Calculated properties

monoclinic K2Ni(C4O2S2)2·2H2O (space group P21/c, no. 14) was studied in r2SCAN+rVV10, where its effective mass of electrons along the crystallographic b axis equals 5.8 m₀ and its electron effective mass perpendicular to the ab plane equals 33 m₀.
rhombohedral TlNaS2 (space group R-3m, no. 166) was studied in r²SCAN, where its effective mass of electrons in the (001) plane equals 0.39 m₀ and its electron effective mass along c equals 0.55 m₀.
monoclinic NiY2GeO6 (space group P21/c, no. 14) was studied in r2SCAN+U, where its electron effective mass in a direction tilted 11 degrees from the perpendicular to the ab plane equals 2.0 m₀, its effective mass of electrons along the crystallographic b axis equals 3.0 m₀ and its electron effective mass at 11° from the a axis equals 3.4 m₀.
Within r²SCAN, monoclinic RuBaO4 (space group P21/c, no. 14) is found to have an effective mass of electrons along the crystallographic b axis of 14 m₀, an electron effective mass at 11° from the c axis of 18 m₀ and an electron eff. mass (11° off the (100) normal) of 26 m₀.
Within r²SCAN, monoclinic V2Li5N5 (space group C2/m, no. 12) is found to have an effective mass of electrons along the crystallographic b axis of 0.66 m₀, an electron effective mass along c of 1.6 m₀ and a conduction-band effective mass along the bc-plane normal of 16 m₀.
orthorhombic NpY2N4 (space group Pbam, no. 55) was studied in r²SCAN, where its electron effective mass along c equals 0.87 m₀, its electron effective mass along a equals 0.91 m₀ and its effective mass of electrons along the crystallographic b axis equals 9.1 m₀.
Within r²SCAN, trigonal V2AgAsO8 (space group P-3m1, no. 164) is found to have an effective mass of electrons in the (001) plane of 1.3 m₀.
Within r2SCAN+U+rVV10, rhombohedral MnMgI4 (space group R-3m, no. 166) is found to have an effective mass of electrons in the (001) plane of 0.80 m₀.
Sr2YGaCr2O7 (space group Ima2) was studied in r2SCAN+U, where its electron effective mass along a equals 0.32 m₀, its electron effective mass along c equals 0.90 m₀ and its effective mass of electrons along the crystallographic b axis equals 0.94 m₀.
Within r²SCAN, trigonal Mo2Ag6O7ClF3 (space group P3m1, no. 156) is found to have an effective mass of electrons in the (001) plane of 0.74 m₀ and an electron effective mass along c of 1.4 m₀.
HgS2O6F2 (space group P-3) was studied in r2SCAN+rVV10, where its effective mass of electrons in the (001) plane equals 1.0 m₀ and its electron effective mass along c equals 1.2 m₀.
tetragonal C8H24MnN2Se10Sn4 (space group I-4, no. 82) was studied in r2SCAN+rVV10, where its effective mass of electrons in the (001) plane equals 0.64 m₀ and its electron effective mass along c equals 0.58 m₀.
tetragonal Cu2KP (space group I41/amd, no. 141) was studied in r²SCAN, where its effective mass of electrons in the (001) plane equals 0.15 m₀ and its electron effective mass along c equals 5.4 m₀.
Rb3UI2Cl6 (space group C2/m) was studied in r2SCAN+U, where its electron effective mass along a equals 28 m₀.
orthorhombic NpSrTl2F8 (space group Pmmm, no. 47) was studied in r²SCAN, where its electron effective mass along a equals 32 m₀.
rhombohedral La4Ge3S12 (space group R3c, no. 161) was studied in r²SCAN, where its effective mass of electrons in the (001) plane equals 3.6 m₀ and its electron effective mass along c equals 2.2 m₀.